Computed values

cubic Cu₃FeSe₄ in P4̄3m, No. 215, V(Fe)[0] center, calculated in a cell of 32 atoms / DFT-HSE06 / total spin moment per cell: 10.15 μ_B / maximum local spin moment: 3.511 μ_B
Ta3Zn2N in P4132, (001) surface, 5.2 Å film / DFT-HSE06 (remark: doubtful: the gap is so narrow that the bands may be crossed or inverted) / theoretical E_g (direct): 0.253 eV
Sc6Zn4CdSi in Cmmm / DFT-HSE06 / theoretical E_gap: 0.00 eV
monoclinic HfPTe in C2/m, No. 12 / DFT-PBEsol / electronic DOS in a window of about ±0.4 eV centered on the Fermi energy: 0.150 states/eV per atom
monoclinic Zn₃Ta₂O₈ in C2/c, No. 15, Au(Zn) center (site 2 of 2), sublattice concentration 1/6 / BEEF-vdW / total spin moment per cell: 0.999 μ_B / maximum local spin moment: 0.467 μ_B
Ba3Sr3Ta2N6 in Pm / PET-MAD-S 1.6+D3(BJ) (machine-learned potential) / compression modulus: 41 GPa
(110) tetragonal Ti₂NbPd surface in P4/mmm, No. 123, film thickness 9.0 Å / DFT-r2SCAN / E_vac − E_F: 4.16 eV
trigonal La₂GeI₂ in P3̄m1, No. 164, 2D form, 1 ML / r2SCAN+rVV10 / electron effective mass m*: 0.30 mₑ